Simulation summary

According to PET-MAD-S 1.6 (machine-learned potential), Ag2AuPd (Pmm2) (ε_biax = -1% in the (001) plane) has an energy relative to the unstrained cell of 1.689 meV/atom and a mean in-plane stress, positive in tension of -1.640 GPa. At the SevenNet-l3i5 (machine-learned potential) level, KO3Ta (Pm-3m) (ε_biax = -1% in the (001) plane) shows a lowest optical phonon at the zone centre (negative if imaginary) of -115.2 cm⁻¹. At the LDA level, Al2C2NbTi3 (P-6m2) shows a density of 4.852 g/cm³, a mean distance to the nearest neighbour of 2.276 Å, a lattice constant a of 3.022 Å and a lattice constant c of 27.22 Å. At the LDA level, TiMo2ReTe8 (P-6m2) (at 2 GPa) shows a density of states within about 0.4 eV of the Fermi level of 0.448 states/eV per atom. At the PET-MAD-S 1.6+D3(BJ) (machine-learned potential) level, ordered Cd0.5Zn0.5O (Pmn2_1) (ordered Pm structure with 50% unlike-atom pairs) shows an energy relative to the P3m1 order of -39.58 meV/atom. According to r2SCAN, B1 CaS has a mean electron mass of 0.42 m_e. According to r2SCAN, Al6N5Sb (Cm) has a density of 3.618 g/cm³, a mean distance to the nearest neighbour of 1.926 Å, a lattice constant a of 20.45 Å, a lattice constant b of 3.158 Å, a lattice constant c of 5.030 Å and a β of the conventional cell of 91.07 °. According to PBEsol, Se2Zr (Pca2_1) has a volume of 22.5 Å³/atom.